First-principles data

BaPd2Ga(10-10) (#166) (7.6 Å film) was studied in r2SCAN, where its mean distance to the nearest neighbour equals 2.668 Å, its distance between the film's outermost nuclei equals 6.205 Å and its shortest distance between two atoms equals 2.437 Å.
Within PBEsol, Ti3VMoC5 (#8) is found to have an energy of formation of -0.70 eV per atom.
A neutral Mg vacancy in MgSb4Te7 (P-3m1) (48-atom cell, from the pure elements) was studied in rVV10, where its defect formation energy equals 2.05 eV.
Within HSE06, NaLiAu2Br4 (#10) is found to have a mean electron mass of 0.42 electron masses.